DFT results

Ti2Pt3Ni3 (Pmmm) by HSE => computed E_g 0.0 eV